DFT results

cubic Y2O3 (space group Ia-3), vacancy of Y next to interstitial H, charge -2, C1 symmetry, local vibrational mode: the 3rd highest of 3 found about its light atoms, a bend or wag of H across its bond to O / RPBE at r2SCAN's lattice (remark: its lab check passed, but had no case like this) / harmonic wavenumber ν̃: 657 cm-1
GaN(101̄0) with one OH adsorbed at each top-layer Ga site and one H at each top-layer N site, Hf atom (in C8H25HfN4; bonded to 4 N, and to 2 O of the surface) of reacted Hf(NMe2)4 (split into C6H18HfN3 (on O) and C2H7N (with H from the slab, with no bond to the surface)), coverage 1.01 per nm² / r2SCAN ΔSCF on r2SCAN+rVV10 geometries (remark: its lab check passed, but had no case like this; its calibration, in a metal, may not carry over; other products may be lower; less sure for a transition metal in a compound) / Hf 4f7/2 binding energy (referenced to the vacuum level of the adsorbate-free surface, calibrated to one measured line): 19.75 eV
MoS₂ in the monolayer limit, one impact of a neutral 50 eV Ar atom, incident at 75° from the normal, on a line that passes 1.18 Å from S at the top and 0.63 Å from S at the top, slab at 0 K, depths below the host's highest atom, negative above it / r2SCAN molecular dynamics (remark: one trajectory, not a mean) / kinetic energy of the substrate at t = 25.9 fs: 0.01 eV / kinetic energy of the substrate at t = 30.1 fs: 0.02 eV / kinetic energy of the substrate at t = 55.6 fs: 0.26 eV / kinetic energy of the substrate at t = 61.7 fs: 1.25 eV / kinetic energy of the substrate at t = 73.4 fs: 1.80 eV / kinetic energy of the substrate at t = 95.6 fs: 3.43 eV
Ir(CH3C(O)CHC(CH2)O)(CO)2 adsorbed on Ir(100) / rev-vdW-DF2 (remark: this method missed its lab check) / energy of formation from Ir(s), CH₄(g), H₂O(g) and H₂(g): 6.09 eV
gallium zinc oxide (amorphous, 5 Ga per 1 Zn), Ga atom (bonded to 4 O and 1 H; to 4 O without the defect; 1.76 Å from the defect) at an O vacancy with one H 4.0 Å away (charge +1; as H on metal; the missing O was bonded to 3 Ga; the metals nearest to the vacant site are Ga at 1.7 Å, Ga at 2.1 Å, Ga at 2.4 Å, Ga at 3.0 Å and Ga at 3.4 Å) / HSE06 on r2SCAN geometries (remark: such values missed their lab check; a learned potential made the glass; includes a lasting rearrangement of the glass) / gallium-71 quadrupolar coupling C_Q: 22.4 MHz
Ru(0001) (clean surface), surface Ru atom (bonded to 9 Ru, and to N of the adsorbate; 0.1 Å above the adsorbate-free surface's top heavy atom; one of 4 alike) beside intact adsorbed W(NtBu)2(NMe2)2, coverage 0.63 per nm² / RPBE ΔSCF on r2SCAN+rVV10 geometries (remark: its lab check passed, but had no case like this; partly dissociated, with a bond stretched by over 18%; at best metastable, as a reacted form is lower) / Ru 3d5/2 core-level binding energy relative to EF (calibrated against one experimental peak): 279.78 eV / XPS chemical shift of Ru 3d5/2 from the substrate component: -0.21 eV
monoclinic gallium(III) oxide, pair made of interstitial oxygen and an interstitial hydrogen atom, net spin 1 μB at charge 0 and 0 μB at charge -1, in a metastable form at charge -1 / hybrid DFT (HSE06) (remark: one charge is never the lowest (negative U); such values missed their lab check) / reorganisation energy λ for q = 0, starting at the q = -1 equilibrium geometry: 1.71 eV / Huang–Rhys factor in charge state 0, starting from the geometry of charge state -1: 50 / effective vibrational energy ħΩ of the charge 0 state along the 0/-1 configuration coordinate: 30 meV / reorganisation energy λ for q = -1, starting at the q = 0 equilibrium geometry: 2.14 eV / Huang–Rhys factor in charge state -1, starting from the geometry of charge state 0: 54 / effective vibrational energy ħΩ of the charge -1 state along the 0/-1 configuration coordinate: 37 meV
cyclo[C(CH₂CH₃)(SiI)CHCHCHCH](ads) → EtCp(ads) + SiI(ads) on NiSi(010) with Ni/Si termination (b < a < c setting) / harmonic transition-state theory on optB88-vdW//rev-vdW-DF2 (remark: the same calculation in rev-vdW-DF2 missed its lab check on barriers) / log10 k_fwd (s⁻¹) at 200 °C: 2.8 / log10 k_fwd (s⁻¹) at 300 °C: 4.9 / log10 k_fwd (s⁻¹) at 400 °C: 6.3 / log10 of the backward rate constant in site⁻¹ s⁻¹ at 300 °C and unit coverages: 1.6
TiSi2 (space group Cmcm), Co migration by the vacancy mechanism, on Si's site, paired with a vacancy of Si, axes a < c < b / RPBE on r2SCAN geometries (remark: not checked against measurements; activation energies built on it missed their lab check) / in-plane migration barrier, (010) plane: 1.14 eV / upper limit on the migration energy for diffusion in all three dimensions: 2.27 eV / peak energy of the highest impurity–vacancy exchange step, measured from the most strongly bound impurity–vacancy pair: 1.14 eV
indium gallium oxide (amorphous, 1 In per 2 Ga), O atom (bonded to 3 Ga; 3.18 Å from the defect) at interstitial H (charge -1; as H on metal; nearest metals Ga at 1.5 Å, Ga at 2.5 Å, Ga at 3.0 Å, Ga at 3.1 Å and Ga at 3.3 Å) / DFT (r2SCAN) (remark: not checked against measurements; a learned potential made the glass; usually not the lowest form at this charge; without the cell's charged background, about 0.2 eV higher per unit of positive charge; with the core hole its sign may differ) / O 1s binding energy shift in the initial-state approximation, relative to the O mean in the pristine film: -0.48 eV / initial-state O 1s core-level shift (CLS) from the same atom's binding energy in the pristine structure: -0.44 eV
reaction Al(CH3)2(Cp)* → Al(CH3)2* + (Cp)* on Al-terminated D023-ZrAl3(110) / harmonic transition-state theory on optB88-vdW//rev-vdW-DF2 (remark: the same calculation in rev-vdW-DF2 missed its lab check on barriers; the barrier may be far too high, as the path may not begin at the reactant's lowest pose) / log10 k_fwd (s⁻¹) at 200 °C: 8.6 / log10 k_fwd (s⁻¹) at 300 °C: 9.4 / log10 k_fwd (s⁻¹) at 400 °C: 9.9 / log10 of the backward rate constant in site⁻¹ s⁻¹ at 300 °C and unit coverages: 6.3 / reactive sticking coefficient at 300 °C (log10): 0.0
(001) facet of monoclinic-phase HfO₂, fluorinated to 7.6 bridging F per nm², surface Hf atom (bonded to 4 O and 2 F, and to O of the adsorbate; 1.0 Å below the adsorbate-free surface's top heavy atom) beside reacted hexafluoroacetylacetone (enol) (split into C5HF6O2 (on Hf) and H (on O)), coverage 0.95 per nm² / PBEsol ΔSCF on r2SCAN+rVV10 geometries (remark: its lab check passed, but had no case like this; one of several forms of this termination; the surface is metastable, as it has a lower form; other products may be lower; less sure for a transition metal in a compound) / XPS chemical shift of Hf 4f7/2 from the substrate component: 0.09 eV